Calculations on BF3 adsorbed on Si(100)-(2×1), with one NH2 and one H on each dimer, and every NH2 on the same side of the row (coverage 0.85 per nm², intact) with RPBE-D3//r2SCAN+rVV10 (remark: not checked against measurements) yield an adsorption energy, defined as E(adsorbate/surface) − E(surface) − E(free adsorbate) of -1.11 eV.